{"formula": "Au2Cu2SnSb", "sg": "I4mm", "case": "+2% biaxial strain in the (001) plane", "xc": "MACE-MPA-0 (machine-learned potential)", "average volume per atom [Å³/atom]": 19.4}
{"formula": "cubic intermetallic Fe₂CoGa", "sg": "F4̄3m", "xc": "BEEF-vdW", "net spin moment [μB/atom]": 1.40, "measured": "Fe2CoGa (L2_1, Fm-3m): saturation moment per atom 1.27 μB"}